compound  case  theory  remark  activation barrier (from the adsorbed state) [eV]  transition-state energy (relative to the separated reactants) [eV]  reaction energy (from the separated reactants to the adsorbed products) [eV]
TiN(111), with a full layer of O in the places of the next N, and H on one O in three, carrying the product of O-H* + CoCp2 → O-Co(C5H5)* + CpH  reaction Co(C5H5)* + H2 → CoH(C5H5)* + H* (with that H on an atom that held the fragment), 0.93 nm² periodic slab model  r2SCAN+rVV10  not checked against measurements; the precursor's own reaction is doubtful; the reference surface isn't in its lowest form  0.41  0.31  0.15